Task: estimate the HSE result for TiVO4 (I41md).
Answer: maximum atom-resolved spin moment 0.848 μ_B

Q: What does AM05 give for Ba2SrCaTe4 (P2/m)?
A: The theoretical width of the largest electronic gap close to EF is 1.540 eV and the theoretical occupied-unoccupied gap is 1.540 eV.